Calculated properties

## monoclinic PdSeS (010) surface (P2$_{1}$/c), slab thickness = 8.6 Å
DFT (PBE) results
remark: doubtful: it includes the strain energy of another functional's geometry
surface energy: 0.48 J/m2

## HP3-SiS$_{2}$
MS2 results
remark: doubtful: it includes the strain energy of another functional's geometry
formation energy: -0.69 eV/atom
lab value: SiS2 (Ibam): formation enthalpy -250.6 kJ/mol (298 K)

## monoclinic GaIn$_{4}$P$_{4}$As (010) surface (Cm), slab thickness = 4.1 Å
DFT (PBEsol) results
mean distance to the nearest neighbour: 2.427 Å
distance between the film's outermost nuclei: 3.087 Å
shortest distance between two atoms: 2.290 Å

## tetragonal ZnS (I$\bar{4}$m2), neutral S-site vacancy, 32-atom supercell at -1.2% equibiaxial strain parallel to (001), S-rich growth conditions
r2SCAN meta-GGA results
remark: doubtful: it includes the strain energy of another functional's geometry
formation energy: 4.39 eV

## tetragonal Ga$_{2}$Ta$_{3}$ (P4/mbm), Si-for-Ga substitution, 12.5% Si-doped
DFT (PBE) results
density of states within about 0.4 eV of the Fermi level: 0.341 states/eV per atom

## GaAlNP (R3m), (11-20) surface, 8.7 Å film
PBE+D3(BJ) results
ionization potential: 4.64 eV

## orthorhombic SnGeSe$_{2}$ (Pmc2$_{1}$), isolated sheet, 1 monolayer
PBE0@PBE results
remark: doubtful
ionization potential: 5.35 eV

## gamma''-FeN (110) surface, slab thickness = 4.4 Å
RPBE results
remark: doubtful: it includes the strain energy of another functional's geometry
surface energy: 1.72 J/m2